Within rev-vdW-DF2, an ordered monolayer of the phosphonic acid C6H7O3P (R-PO(OH)2 → RPO3* + H2, R = phenyl) on bare Rh(111) (4.6 molecules per nm², 2 per cell) is found to have a mean number of bonds to the surface of 3 per molecule and a mean bond length from the molecule's O to the surface's Rh of 2.03 Å. Within rev-vdW-DF2, an ordered monolayer of the carboxylic acid C13H10O2 (R-COOH → RCOO* + ½ H2, R = biphenyl-4-yl) on pristine (111) facet of Al (molecular coverage 4.15 nm⁻², 2 per periodic cell) is found to have a mean number of bonds to the surface of 2 per molecule and a mean bond length from the molecule's O to the surface's Al of 1.90 Å. Within rev-vdW-DF2, an ordered monolayer of the phosphonic acid C6H7O3P (R-PO(OH)2 → RPO3* + H2, R = phenyl) on pristine (110) facet of Ta (molecular coverage 3.72 nm⁻², 2 per periodic cell) is found to have a mean number of bonds to the surface of 5 per molecule and a mean bond length from the molecule's O to the surface's Ta of 2.24 Å. Within rev-vdW-DF2, an ordered monolayer of the silanetriol C2H8O3Si (O-H* + R-Si(OH)3 → O-Si(OH)2R* + H2O, R = ethyl) on hexagonal 4H-SiC(0001) with one OH per top-layer Si (molecular coverage 4.07 nm⁻², 1 per periodic cell) (remark: on the hexagonally stacked one of this polytype's two terraces; the silanes aren't cross-linked) is found to have a mean number of bonds to the surface of 1 per molecule and a bond length from the molecule's Si to the surface's O of 1.64 Å. An ordered monolayer of the amine C6H7N (R-NH2 → RNH2*, R = phenyl) on clean rutile TiO2(110) (molecular coverage 3.49 nm⁻², 2 per periodic cell) was studied in rev-vdW-DF2 (remark: sensitive to the slab's thickness), where its mean number of bonds to the surface equals 1 per molecule and its mean bond length from the molecule's N to the surface's Ti equals 2.36 Å. Within rev-vdW-DF2, an ordered monolayer of the sulfonic acid C6H6O3S (R-SO3H → RSO3* + ½ H2, R = phenyl) on bare Ir(111) (4.49 molecules per nm², 2 per cell) is found to have a mean number of bonds to the surface of 3 per molecule and a mean bond length from the molecule's O to the surface's Ir of 2.25 Å. An ordered monolayer of the carboxylic acid C7H6O2 (R-COOH → RCOO* + ½ H2, R = phenyl) on bare WC(0001), ending in W (molecular coverage 3.9 nm⁻², 2 per periodic cell) was studied in rev-vdW-DF2 (remark: a carboxylate has bent over, and binds through its carbon too; a ring has leant over, and binds through its carbons), where its mean number of bonds to the surface equals 6 per molecule, its mean bond length from the molecule's O to the surface's W equals 2.06 Å and its mean bond length from the molecule's C to the surface's W equals 2.44 Å. An ordered monolayer of the phosphonic acid C7H9O3P (R-PO(OH)2 → RPO3H* + ½ H2, R = benzyl) on pristine (0001) facet of Ru (molecular coverage 3.97 nm⁻², 2 per periodic cell) was studied in rev-vdW-DF2, where its mean number of bonds to the surface equals 3 per molecule and its mean bond length from the molecule's O to the surface's Ru equals 2.24 Å. Within rev-vdW-DF2, an ordered monolayer of the thiol C6H6S (R-SH → RS* + H*, R = phenyl, H* on a surface anion) on pristine (110) face of RuO2 (molecular coverage 2.55 nm⁻², 1 per periodic cell) (remark: r2SCAN+rVV10's magnetism here may be an artefact; without spin, though the layer may be magnetic) is found to have a mean number of bonds to the surface of 1 per molecule and a bond length from the molecule's S to the surface's Ru of 2.28 Å. Within rev-vdW-DF2, an ordered monolayer of the aminosilane C10H12F5NSi (O-H* + R-SiMe2(NMe2) → O-SiMe2R* + HNMe2, R = pentafluorophenyl) on SiO2(0001) (α-quartz, 9.7 geminal SiOH/nm²) (molecular coverage 1.95 nm⁻², 2 per periodic cell) is found to have a mean number of bonds to the surface of 1 per molecule and a mean bond length from the molecule's Si to the surface's O of 1.68 Å. Within rev-vdW-DF2, an ordered monolayer of the alkene C9H10 (Ge-H* + R-CH=CH2 → Ge-CH2CH2R*, R = benzyl) on H-terminated Ge(100)-(2×1) (one H per dimer atom) (molecular coverage 3.13 nm⁻², 2 per periodic cell) is found to have a mean number of bonds to the surface of 1 per molecule and a mean bond length from the molecule's C to the surface's Ge of 2.00 Å. An ordered monolayer of the carboxylic acid C7H6O2 (R-COOH → RCOO* + ½ H2, R = phenyl) on pristine (110) face of RuAl (molecular coverage 3.19 nm⁻², 2 per periodic cell) was studied in rev-vdW-DF2 (remark: r2SCAN+rVV10's magnetism here may be an artefact; a carboxylate has bent over, and binds through its carbon too; a ring has leant over, and binds through its carbons), where its mean number of bonds to the surface equals 6 per molecule, its mean bond length from the molecule's O to the surface's Al equals 1.96 Å, its mean bond length from the molecule's C to the surface's Ru equals 2.30 Å and its mean bond length from the molecule's O to the surface's Ru equals 2.21 Å.